LDA gives trigonal In₂CrO₆ (P3̄1m, no. 162) (uniaxial strain ε = -1.5% along [0001]) a calculated bandgap of 0.44 eV. PBEsol predicts that rhombohedral ordered Sc₀.₅Al₀.₅N (R3̄m, no. 166) (P = 12 GPa) has a V/N of 9.3 Å³/atom.